DFT results

tetragonal AuCs5O2Te in P4/mmm, no. 123; SevenNet-l3i5 (machine-learned potential); Hill-averaged shear modulus G_H 5.70 GPa; modulus of elasticity (Hill average) 15.31 GPa; elastic stiffness coefficient c11 27.24 GPa; elastic stiffness coefficient c12 7.70 GPa; elastic stiffness coefficient c13 10.70 GPa; elastic stiffness coefficient c33 34.16 GPa
orthorhombic InAu4Sc in Cmmm, no. 65; PET-OMat-S (machine-learned potential); Hill-averaged shear modulus G_H 32.13 GPa; modulus of elasticity (Hill average) 87.80 GPa; VRH Poisson's ratio 0.366; longitudinal wave speed c_L in a polycrystal 3.319 km/s; aggregate shear-wave velocity V_S 1.523 km/s; elastic Debye temperature θ_D 191.7 K
tetragonal ZnNb2 in I4/mcm, no. 140; PET-OMat-S (machine-learned potential); Hill-averaged shear modulus G_H 65.96 GPa; modulus of elasticity (Hill average) 172.9 GPa; elastic stiffness coefficient c11 220.6 GPa; elastic stiffness coefficient c12 107.6 GPa; elastic stiffness coefficient c13 129.1 GPa; elastic stiffness coefficient c33 197.7 GPa
rhombohedral IrV2C in R-3m, no. 166; PET-OMat-S (machine-learned potential); Hill-averaged shear modulus G_H 144.2 GPa; modulus of elasticity (Hill average) 365.5 GPa; elastic stiffness coefficient c11 467.9 GPa; elastic stiffness coefficient c12 120.8 GPa; elastic stiffness coefficient c13 166.1 GPa; elastic stiffness coefficient c33 521.4 GPa
monoclinic Ga2Mg4AsPN8 in Pm, no. 6; PET-MAD-S 1.6 (machine-learned potential); Hill-averaged shear modulus G_H 87.15 GPa; modulus of elasticity (Hill average) 220.4 GPa; highest zone-center phonon frequency of the computed cell 900.6 cm^-1; mixing energy relative to Mg2GaPN4 and Mg2GaAsN4 in the Pmn21 structure 4.215 meV atom⁻¹; VRH Poisson's ratio 0.265; longitudinal wave speed c_L in a polycrystal 8.106 km/s
orthorhombic Sn2Cd2HgTe5 in Imm2, no. 44; DFT-PBEsol; Hill-averaged shear modulus G_H 19.96 GPa; modulus of elasticity (Hill average) 53.05 GPa; VRH Poisson's ratio 0.329; longitudinal wave speed c_L in a polycrystal 3.214 km/s; aggregate shear-wave velocity V_S 1.623 km/s; elastic Debye temperature θ_D 177.3 K
orthorhombic ordered Sn0.125Si0.875 in Pmm2, no. 25; DFT-PBEsol; Hill-averaged shear modulus G_H 53.94 GPa; modulus of elasticity (Hill average) 133.4 GPa; VRH Poisson's ratio 0.236; Vickers hardness (empirical model) 8.144 GPa; longitudinal wave speed c_L in a polycrystal 7.175 km/s
monoclinic BiInSr2O6 in C2/m, no. 12; DFT-PBEsol; Hill-averaged shear modulus G_H 51.91 GPa; modulus of elasticity (Hill average) 137.1 GPa; VRH Poisson's ratio 0.321; longitudinal wave speed c_L in a polycrystal 5.315 km/s; aggregate shear-wave velocity V_S 2.730 km/s
hexagonal ZnBaOTe in P6_3mc, no. 186; MACE-MPA-0+D3(BJ) (machine-learned potential); Hill-averaged shear modulus G_H 22.85 GPa; modulus of elasticity (Hill average) 59.36 GPa; elastic stiffness coefficient c11 84.59 GPa; elastic stiffness coefficient c12 43.02 GPa; elastic stiffness coefficient c13 30.70 GPa; elastic stiffness coefficient c33 69.47 GPa
HgCd2S2Te in P3m1; Stillinger-Weber (force field); Hill-averaged shear modulus G_H 25.58 GPa; modulus of elasticity (Hill average) 66.21 GPa; elastic stiffness coefficient c11 86.02 GPa; elastic stiffness coefficient c12 35.89 GPa; elastic stiffness coefficient c13 35.14 GPa; elastic stiffness coefficient c33 99.05 GPa
hexagonal Ga3Pt2Y in P6/mmm, no. 191; PET-MAD-S 1.6 (machine-learned potential); Hill-averaged shear modulus G_H 52.76 GPa; modulus of elasticity (Hill average) 138.0 GPa; elastic stiffness coefficient c11 181.7 GPa; elastic stiffness coefficient c12 75.91 GPa; elastic stiffness coefficient c13 80.37 GPa; elastic stiffness coefficient c33 254.7 GPa
orthorhombic InCuSTe in I2_12_12_1, no. 24; DFT-PBEsol; Hill-averaged shear modulus G_H 22.32 GPa; modulus of elasticity (Hill average) 59.68 GPa; VRH Poisson's ratio 0.337; longitudinal wave speed c_L in a polycrystal 4.016 km/s; aggregate shear-wave velocity V_S 1.990 km/s; elastic Debye temperature θ_D 227.7 K
Y2TaNbO8 in P2; SevenNet-0+D3(BJ) (machine-learned potential); Hill-averaged shear modulus G_H 63.21 GPa; modulus of elasticity (Hill average) 165.3 GPa; highest zone-center phonon frequency of the computed cell 782.3 cm^-1; mixing energy relative to YTaO4 and YNbO4 in the P2/c structure 0.740 meV atom⁻¹; VRH Poisson's ratio 0.307; longitudinal wave speed c_L in a polycrystal 5.929 km/s
Ti3Co6Ni2Pt in C2/m; MACE-MPA-0 (machine-learned potential); Hill-averaged shear modulus G_H 113.4 GPa; modulus of elasticity (Hill average) 288.8 GPa; highest zone-center phonon frequency of the computed cell 297.1 cm^-1; mixing energy relative to TiCo2Pt and TiCo2Ni in the P4/mmm structure 8.808 meV atom⁻¹; VRH Poisson's ratio 0.274; longitudinal wave speed c_L in a polycrystal 6.292 km/s
rhombohedral ordered CrGeS0.5Te1.5 in R3m, no. 160; SevenNet-0 (machine-learned potential) (remark: doubtful: it relaxed to a cell whose proportions differ from the given one's by over 8%); Hill-averaged shear modulus G_H 20.24 GPa; modulus of elasticity (Hill average) 54.83 GPa; elastic stiffness coefficient c11 86.82 GPa; elastic stiffness coefficient c12 41.16 GPa; elastic stiffness coefficient c13 55.57 GPa; elastic stiffness coefficient c33 90.57 GPa
rhombohedral ZnGeIn4O8 in R3m, no. 160; SevenNet-l3i5 (machine-learned potential); Hill-averaged shear modulus G_H 41.91 GPa; modulus of elasticity (Hill average) 113.3 GPa; elastic stiffness coefficient c11 202.0 GPa; elastic stiffness coefficient c12 106.7 GPa; elastic stiffness coefficient c13 94.89 GPa; elastic stiffness coefficient c33 161.2 GPa